Computed values

compound & symmetry & case & method & remark & log10 of the chlorine solubility (atoms per host atom) at 100 °C & log10 of the chlorine solubility (atoms per host atom) at 400 °C & log10 of the chlorine solubility (atoms per host atom) at 800 °C \\
\hline
AlTiN2 & No. 141 & Cl_i, Cl pushes one N aside and takes its lattice position, Cl2 atmosphere at 1 bar, barring compound formation & RPBE on rescaled r2SCAN geometries & not checked against measurements; the small cell strains the interstitial, raising its energy & -103.1 & -59.2 & -38.8 \\
niobium(IV) carbide & No. 225 & Cl_i, Cl pushes one C aside and takes its lattice position, Cl2 atmosphere at 1 bar, barring compound formation & r2SCAN meta-GGA & not checked against measurements; the defect's cell may have distorted, which slightly raises its energy; the small cell strains the interstitial, raising its energy & -93.6 & -53.4 & -34.6 \\
Ti2AlC & P63/mmc & interstitial Cl, under 1 bar each of HCl and H2, if no compound forms & PBEsol on rescaled r2SCAN geometries & not checked against measurements & -26.3 & -17.1 & -12.7 \\
MoP & P-6m2 & interstitial Cl, under 1 bar each of HCl and H2, if no compound forms & PBEsol on rescaled r2SCAN geometries & not checked against measurements & -103.1 & -59.7 & -39.6 \\